DFT results

Calculations on electrons in Cu2ZnGeTe3S in Cm, #8 with HSE06+SOC yield a Seebeck coefficient at 900 K and a carrier concentration of 1e+18 cm⁻³ of -131 μV/K, a Seebeck coefficient at 900 K and a carrier concentration of 1e+19 cm⁻³ of -272 μV/K and a Seebeck coefficient at 900 K and a carrier concentration of 1e+20 cm⁻³ of -157 μV/K.
With r2SCAN meta-GGA, we obtain for Sr3CaIrO6 in R-3c, #167 (remark: may be too low, without LO-TO splitting) a highest lattice vibrational frequency of 614 cm⁻¹.
With r²SCAN+U, we obtain for ZnCoIrO6 in P-31c, #163 a root-mean-square displacement of zinc along the c axis at 298 K of 0.086 Å, a Zn RMS displacement ⊥ c at 298 K of 0.082 Å, a root-mean-square displacement of cobalt along the c axis at 298 K of 0.066 Å, a Co RMS displacement ⊥ c at 298 K of 0.059 Å, a root-mean-square displacement of iridium along the c axis at 298 K of 0.061 Å and an Ir RMS displacement ⊥ c at 298 K of 0.055 Å.
With r²SCAN+SOC, we obtain for CaAg2F8 in I422, #97 a Seebeck coefficient α at 900 K without doping of 7 μV/K.
Calculations on Tl2Mn(H2P2O7)2·2H2O in P-1, #2 with r²SCAN+U and HSE06 yield a static relative permittivity of 8.2.
With r2SCAN meta-GGA, we obtain for Ag2CdZn3Ga2S8 in P1, #1 an isotropic average of the static dielectric tensor of 8.8, a mean energy ⟨ħω⟩ of the polar phonon modes of 38 meV and an average phonon energy ⟨ħω⟩ of 25 meV.
Calculations on Ca2Mg2As2O in I4/mmm with r²SCAN+SOC yield an intrinsic σ/τ at 900 K of 0.0020 ×10¹⁸ per Ω m s.
Calculations on ZnGaAlS4 in I-4, #82 with r2SCAN meta-GGA (remark: signs depend on the cell's orientation) yield a lattice-mediated part of the Pockels coefficient r63 of -0.32 pm/V, a lattice-mediated part of the Pockels coefficient r41 of -0.28 pm/V, a lattice-mediated part of the Pockels coefficient r51 of 0.05 pm/V and a lattice-mediated part of the Pockels coefficient r13 of -0.02 pm/V.
With r2SCAN meta-GGA, we obtain for GeSiO4 in P3121, #152 a mean linear CTE at room temperature of 7.8 ×10⁻⁶ K⁻¹, a mean coefficient of linear thermal expansion from 300 to 1000 K of 9.5 ×10⁻⁶ K⁻¹, a direction-averaged linear thermal expansivity at room temperature from a full quasi-harmonic calculation of 8.0 ×10⁻⁶ K⁻¹, an average Gruneisen parameter at room temperature of 0.48, a thermal pressure coefficient at room temperature of 0.97 MPa/K and a relative volume increase due to zero-point motion of 0.82 % of volume.
With r2SCAN meta-GGA, we obtain for Ba2CuTeO6 in P-1, #2 an rms displacement of Te along the a axis at 298 K of 0.062 Å, a √⟨u_b²⟩ of Te at 298 K of 0.063 Å, a root-mean-square displacement of tellurium along the c axis at 298 K of 0.060 Å, an rms displacement of O along the a axis at 298 K of 0.097 Å, a √⟨u_b²⟩ of O at 298 K of 0.106 Å and a root-mean-square displacement of oxygen along the c axis at 298 K of 0.099 Å.
With r²SCAN+SOC, we obtain for HgCdS2 in P3m1, #156 (remark: The undoped crystal's own electrons and holes change the coefficient by 10 μV/K or more up to 10¹⁸ per cm³ at 600 K and up to 10¹⁹ at 900 K, and the second set's often at heavier doping and lower temperature too. Those values, of which some even have their sign reversed, hang on the gap, and on giving electrons and holes the same relaxation time. r2SCAN usually makes a gap too narrow. HSE06 gives these bands a gap of 1.17 eV) a Seebeck coefficient α at 600 K without doping of -398 μV/K and a Seebeck coefficient α at 900 K without doping of -258 μV/K.
With HSE06+SOC, we obtain for La3TiAs5 in P63/mcm, #193 an intrinsic charge-carrier density (ni, 300 K) of 1.7e+21 cm⁻³, an intrinsic charge-carrier density (ni, 600 K) of 1.7e+21 cm⁻³ and an intrinsic charge-carrier density (ni, 900 K) of 1.7e+21 cm⁻³.
Calculations on Al2Sn(BO3)2F2 in I41/amd, #141 with r2SCAN meta-GGA yield a lattice vibrational free energy at 50 K of 98 meV per atom, a lattice vibrational free energy at 100 K of 97 meV per atom, a lattice vibrational free energy at 200 K of 91 meV per atom, a lattice vibrational free energy at 298 K of 79 meV per atom, a lattice vibrational free energy at 600 K of 12 meV per atom and a lattice vibrational free energy at 1000 K of -127 meV per atom.
With r²SCAN+SOC, we obtain for Cu2ZnSnSe3S in Cm, #8 (remark: The undoped crystal's own electrons and holes change the coefficient by 10 μV/K or more up to 10¹⁹ per cm³ at 300 K, up to 10²⁰ at 600 K and up to 10²⁰ at 900 K, and the second set's often at heavier doping and lower temperature too. Those values, of which some even have their sign reversed, hang on the gap, and on giving electrons and holes the same relaxation time. r2SCAN usually makes a gap too narrow. HSE06 gives these bands a gap of 0.68 eV) a relaxation-time-normalized conductivity at room temperature (undoped, third-highest principal value) of 0.30 ×10¹⁸ per Ω m s, a relaxation-time-normalized conductivity at 600 K (undoped, third-highest principal value) of 1.2 ×10¹⁸ per Ω m s and a relaxation-time-normalized conductivity at 900 K (undoped, third-highest principal value) of 2.6 ×10¹⁸ per Ω m s.
With r2SCAN meta-GGA, we obtain for UFe2Ge2 in I4/mmm, #139 an average vibrational frequency of the uranium atoms of 86 cm⁻¹, an average vibrational frequency of the iron atoms of 171 cm⁻¹ and an average vibrational frequency of the germanium atoms of 184 cm⁻¹.
Calculations on LuHCl in R-3m, #166 with r2SCAN meta-GGA yield an a-axis resistivity at room temperature of 63 μΩ-cm and a ρc(300 K) of 3700 μΩ-cm.
Calculations on Bi2SnSe4 in R-3m, #166 with HSE06+SOC yield a Seebeck coefficient α at room temperature without doping of -63 μV/K, a Seebeck coefficient α at 600 K without doping of 9 μV/K and a Seebeck coefficient α at 900 K without doping of 28 μV/K.
Calculations on holes in LiInSi2O6 clinopyroxene with r²SCAN+SOC (remark: The holes are so heavy that they may hop rather than move in bands, which the calculation assumes) yield a (PF/τ)_max (300 K) of 11 ×10¹⁰ W/(m K² s), a (PF/τ)_max (600 K) of 16 ×10¹⁰ W/(m K² s) and a (PF/τ)_max (900 K) of 18 ×10¹⁰ W/(m K² s).
With r²SCAN+SOC, we obtain for holes in chalcopyrite BeGeP2 (remark: The undoped crystal's own electrons and holes change the coefficient by 10 μV/K or more up to 10¹⁸ per cm³ at 900 K, and the second set's often at heavier doping and lower temperature too. Those values hang on the gap, and on giving electrons and holes the same relaxation time. r2SCAN usually makes a gap too narrow. HSE06 gives these bands a gap of 1.58 eV) a (PF/τ)_max (300 K) of 14 ×10¹⁰ W/(m K² s), a (PF/τ)_max (600 K) of 43 ×10¹⁰ W/(m K² s) and a (PF/τ)_max (900 K) of 75 ×10¹⁰ W/(m K² s).
Calculations on electrons in Ba2InGaS5 in Cmc21, #36 with HSE06+SOC yield a Seebeck coefficient at 600 K and a carrier concentration of 1e+18 cm⁻³ of -587 μV/K, a Seebeck coefficient at 600 K and a carrier concentration of 1e+19 cm⁻³ of -389 μV/K, a Seebeck coefficient at 600 K and a carrier concentration of 1e+20 cm⁻³ of -195 μV/K and a Seebeck coefficient at 600 K and a carrier concentration of 1e+21 cm⁻³ of -47 μV/K.
Calculations on Ca2Sb2O2Se3 in C2/m, #12 with r2SCAN meta-GGA (remark: has imaginary modes) yield a most negative phonon frequency of -65 cm⁻¹, a highest lattice vibrational frequency of 621 cm⁻¹ and a highest zone-center longitudinal optical phonon frequency of 617 cm⁻¹.
With PBEsol+SOC, we obtain for ThGeSe in I4/mmm, #139 an electron-phonon resistivity at 300 K of 35.0 μΩ-cm.
Calculations on electrons in Sr2P2TeO9 in P-1, #2 with r²SCAN+SOC yield a Seebeck coefficient at 600 K and a carrier concentration of 1e+18 cm⁻³ of -667 μV/K, a Seebeck coefficient at 600 K and a carrier concentration of 1e+19 cm⁻³ of -469 μV/K, a Seebeck coefficient at 600 K and a carrier concentration of 1e+20 cm⁻³ of -271 μV/K and a Seebeck coefficient at 600 K and a carrier concentration of 1e+21 cm⁻³ of -80 μV/K.
With HSE06 hybrid DFT, we obtain for the S 2p3/2 core level of Cu2CdGeSe2S2 in C2 a binding energy with respect to the top of the valence band of 161.43 eV.